DFT results

Calculations on Be2Ga2SnO7 (space group Cmc21) with r²SCAN with the gap of HSE06, with independent particles yield a highest principal long-wave refractive index of 1.75 and an energy of the single oscillator that stands for its dispersion of 10.9 eV. With DFT (r2SCAN), we obtain for YAc3Be4O10 (space group P1) a formation energy of -3.32 eV per atom. Calculations on Ni2BeSi (space group No. 225) with r²SCAN with the coupling to phonons yield a Sommerfeld coefficient γ in r2SCAN of 5.25 mJ/(mol K²). With DFT (r2SCAN), we obtain for Hf5Te4 (space group No. 87) a bulk modulus of 83 GPa. With DD-r²SCANH with spin-orbit coupling, we obtain for Pb7Ti4Sn3O21 (space group No. 146) a calculated band gap of 3.96 eV. With r²SCAN, from the Fermi surface, we obtain for Sc3AsSe (space group R3m) a mean plasma frequency of 2.40 eV. Calculations on NdLuSc2O6 (space group No. 26) with DFT (r2SCAN) (remark: 4f moments left out) yield a net magnetic moment of 0.00 μB per atom. With r²SCAN+rVV10, we obtain for K3Bi2ScS6 (space group No. 164) a volume of 25.4 Å³ per atom. Calculations on TlV3O8 (space group No. 11) with r²SCAN+U yield a bulk modulus of 32 GPa. With hybrid DFT (HSE06), we obtain for norbergite-type Al3BO6 (temperature: 300) a lattice thermal conductivity along c at 300 K by the Boltzmann equation in HSE06 of 13.90 W/(m K). With hybrid DFT (HSE06), we obtain for lanthanum nitride (LaN) (space group No. 160) a complexity factor of the holes in HSE06 of 3.5, a hole mass in HSE06, in the lightest direction of 0.71 mₑ, a hole mass in HSE06, in the heaviest direction of 0.75 mₑ, a least vertical distance from the holes' band to the next, near its edge, in HSE06 of 0.14 eV, an assured complexity factor of the holes in HSE06 of 3.5 and an assured density-of-states mass of the holes in HSE06 of 1.67 mₑ. Calculations on LiTaO2 (space group P63/mmc) with hybrid DFT (HSE06) yield a formation energy of -2.47 eV per atom. Calculations on VCrPdAu (space group No. 119) with DFT (r2SCAN) yield a largest atomic moment of 3.34 μB, a magnetisation of 0.00 T, a size of the spin polarisation at Fermi level of 0.00 % and a lead of parallel spins over the best other order of -356.4 meV per magnetic atom. With PBE0, we obtain for BaSrTiSnO6 (space group No. 216) a static dielectric constant of 37.9. Calculations on CdAsP (space group No. 33) (temperature: 300) with r²SCAN+rVV10 yield a lattice thermal conductivity in its best direction at 300 K by the Boltzmann equation in r2SCAN of 6.26 W/(m K), a mean lattice thermal conductivity with one isotope of each element at 300 K by the Boltzmann equation in r2SCAN of 5.97 W/(m K), a share of the heat-carrying phonons' scattering that is by four-phonon collisions at 300 K by the Boltzmann equation in r2SCAN of 9.4 %, a free path beyond which half of the heat is carried at 300 K by the Boltzmann equation in r2SCAN of 261.5 nm, a lattice thermal conductivity along a at 300 K by the Boltzmann equation in r2SCAN of 6.26 W/(m K) and a lattice thermal conductivity along b at 300 K by the Boltzmann equation in r2SCAN of 5.28 W/(m K). Calculations on a (211) slab of Y4C3 (space group No. 220) with DFT (r2SCAN) (remark: may be polar) yield a surface energy of 1.48 J/m². With hybrid DFT (HSE06), we obtain for calcite-type ScBO3 (space group R-3c) a calculated band gap of 6.29 eV. Calculations on a (0001) slab of AgBi4Te2 (space group No. 160) with r²SCAN+rVV10 yield a surface energy of 0.29 J/m². Calculations on a (101) slab of BaInSbF (space group No. 129) with r²SCAN+rVV10 yield a work function of 2.58 eV. Calculations on Ir2GaGe (space group Pmn21) with r²SCAN+rVV10 yield a volume of 15.5 Å³ per atom. Calculations on BeB6C (space group No. 12) with DFT (r2SCAN) yield a net magnetic moment of 0.00 μB per atom. Calculations on LaNi4Pd8 (space group I4/mmm) with DFT (r2SCAN) yield a density of 10.41 g/cm³, an energy above competing phases of 27 meV/atom, a cohesive energy of 4.50 eV/atom and a states at Fermi level of 0.71 per eV per atom. With DFT (r2SCAN), we obtain for scheelite-type CaZnF4 a density of 3.97 g/cm³, an energy above competing phases of 13 meV/atom and a cohesive energy of 4.58 eV/atom. With DFT (r2SCAN), we obtain for HgZnSb2 (space group No. 14) a formation energy of 0.00 eV per atom. With r²SCAN+rVV10, we obtain for alpha-SnO (space group P4/nmm) (temperature: 300) a share of the heat-carrying phonons' scattering that is by four-phonon collisions at 300 K by the Boltzmann equation in r2SCAN of 6.1 % and a free path beyond which half of the heat is carried at 300 K by the Boltzmann equation in r2SCAN of 31.3 nm. With hybrid DFT (HSE06), we obtain for Sn3WO6 (space group No. 12) a volume of 17.5 Å³ per atom. Calculations on Li6RhH8 (space group Fm-3m) with r²SCAN with the coupling to phonons yield a Sommerfeld coefficient γ in r2SCAN of 4.13 mJ/(mol K²). With DFT (r2SCAN), we obtain for MgNb6O16 (space group No. 1) a formation energy of -2.87 eV per atom. With r²SCAN+U, we obtain for Mn2TiO6 (space group No. 8) a calculated least direct gap of 1.63 eV. With r²SCAN, without spin-orbit coupling, at 300 K, we obtain for open-framework silicon (Si24) a density-of-states mass of the electrons of 0.87 mₑ and a density-of-states mass of the holes of 0.79 mₑ. With DFT (r2SCAN), we obtain for Ba2NbO4 (space group No. 139) a largest atomic moment of 0.30 μB, a magnetisation of 0.00 T, a size of the spin polarisation at Fermi level of 0.00 % and a lead of parallel spins over the best other order of -9 meV per magnetic atom. With DFT (r2SCAN), we obtain for LiBa3Nb2O5(BO3)2F (space group No. 44) a volume of 13.5 Å³ per atom.